First-principles data

r2SCAN predicts that In$_{2}$MgNi$_{2}$ (Pmmn) has a permittivity at 633 nm (ε1) of -5.8 and a permittivity at 633 nm (ε2) of 8.7.
r2SCAN predicts that FeSb$_{2}$Zn (P$\bar{3}$m1) has a permittivity at 633 nm (ε1) of -2.2 and a permittivity at 633 nm (ε2) of 25.
r2SCAN predicts that LaAu2InAl (P4/nmm) has a permittivity at 633 nm (ε1) of -5.3 and a permittivity at 633 nm (ε2) of 15.
r2SCAN predicts that Pd2AuBi2 (P4/mbm) has a permittivity at 633 nm (ε1) of -4.1 and a permittivity at 633 nm (ε2) of 24.
r2SCAN gives AuIn$_{5}$Sr$_{2}$ (Cmcm) a permittivity at 633 nm (ε1) of -6.3 and a permittivity at 633 nm (ε2) of 24.
r2SCAN predicts that tungsten diphosphide (WP$_{2}$) (Cmc2$_{1}$) has a permittivity at 633 nm (ε1) of 19 and a permittivity at 633 nm (ε2) of 15.
r2SCAN predicts that FeRuIrAl (F-43m) has a permittivity at 633 nm (ε1) of 18 and a permittivity at 633 nm (ε2) of 28.
r2SCAN gives Ti2ZnN (P63/mmc) a permittivity at 633 nm (ε1) of -0.20 and a permittivity at 633 nm (ε2) of 18.
r2SCAN+U predicts that rutile CrO2 (P42/mnm) has a permittivity at 633 nm (ε1) of 1.2 and a permittivity at 633 nm (ε2) of 2.3.
r2SCAN+rVV10 predicts that La2GeS (R-3m) has a permittivity at 633 nm (ε1) of 3.8 and a permittivity at 633 nm (ε2) of 8.1.
r2SCAN predicts that GaLaZn$_{2}$ (P6$_{3}$/mmc) has a permittivity at 633 nm (ε1) of -8.4 and a permittivity at 633 nm (ε2) of 23.
r2SCAN predicts that ordered Zr$_{0.5}$Ti$_{0.5}$B$_{2}$ (Immm) has a permittivity at 633 nm (ε1) of 1.2 and a permittivity at 633 nm (ε2) of 23.
r2SCAN predicts that AgBTi (P$\bar{3}$m1) has a permittivity at 633 nm (ε1) of -6.7 and a permittivity at 633 nm (ε2) of 12.
r2SCAN predicts that La$_{2}$Pd$_{4}$Zn$_{3}$ (Cmce) has a permittivity at 633 nm (ε1) of -1.5 and a permittivity at 633 nm (ε2) of 17.
r2SCAN predicts that LaRhPtSn2 (P4/nmm) has a permittivity at 633 nm (ε1) of -0.57 and a permittivity at 633 nm (ε2) of 20.
r2SCAN+rVV10 predicts that PtSTe$_{2}$Y$_{4}$ (P2/m) has a permittivity at 633 nm (ε1) of 3.9 and a permittivity at 633 nm (ε2) of 5.0.
r2SCAN gives BaIn$_{9}$Zn$_{2}$ (P6/mmm) a permittivity at 633 nm (ε1) of -29 and a permittivity at 633 nm (ε2) of 26.
r2SCAN predicts that Bi$_{3}$InZr$_{5}$ (P6$_{3}$/mcm) has a permittivity at 633 nm (ε1) of -1.8 and a permittivity at 633 nm (ε2) of 20.
r2SCAN+rVV10 gives AsLa$_{5}$Te$_{4}$ (I4/mmm) a permittivity at 633 nm (ε1) of 3.2 and a permittivity at 633 nm (ε2) of 3.4.
r2SCAN gives LaIr2P2 (P4/nmm) a permittivity at 633 nm (ε1) of 8.8 and a permittivity at 633 nm (ε2) of 16.
r2SCAN predicts that AlZnZr$_{4}$ (I422) has a permittivity at 633 nm (ε1) of -1.1 and a permittivity at 633 nm (ε2) of 26.
r2SCAN gives H$_{2}$NaPd (P4/mmm) a permittivity at 633 nm (ε1) of -2.1 and a permittivity at 633 nm (ε2) of 7.8.
r2SCAN gives ordered Hf$_{0.5}$Ti$_{0.5}$N (R$\bar{3}$m) a permittivity at 633 nm (ε1) of -11 and a permittivity at 633 nm (ε2) of 3.7.
r2SCAN predicts that AgAl$_{4}$Ba$_{2}$Ge$_{3}$ (P$\bar{4}$m2) has a permittivity at 633 nm (ε1) of 3.2 and a permittivity at 633 nm (ε2) of 19.
r2SCAN gives FeGa$_{6}$La$_{2}$ (Fm$\bar{3}$m) a permittivity at 633 nm (ε1) of 0.16 and a permittivity at 633 nm (ε2) of 27.
r2SCAN gives Ge$_{3}$Pd$_{2}$Sr$_{3}$ (Cmcm) a permittivity at 633 nm (ε1) of -1.9 and a permittivity at 633 nm (ε2) of 11.
r2SCAN gives ordered NbW$_{0.8}$Mo$_{0.2}$ (P4/mmm) a permittivity at 633 nm (ε1) of -4.4 and a permittivity at 633 nm (ε2) of 19.
r2SCAN predicts that Y5MgGa4 (P4/mmm) has a permittivity at 633 nm (ε1) of -3.7 and a permittivity at 633 nm (ε2) of 28.
r2SCAN predicts that AgSSbSe (P4/mmm) has a permittivity at 633 nm (ε1) of -6.3 and a permittivity at 633 nm (ε2) of 18.
r2SCAN predicts that AgLa$_{2}$Ni (P2$_{1}$/m) has a permittivity at 633 nm (ε1) of -5.0 and a permittivity at 633 nm (ε2) of 18.
r2SCAN predicts that Al10Ru2Ce (#63) has a permittivity at 633 nm (ε1) of 8.1 and a permittivity at 633 nm (ε2) of 30.
r2SCAN gives NbNi2Ir (Cmcm) a permittivity at 633 nm (ε1) of 9.8 and a permittivity at 633 nm (ε2) of 41.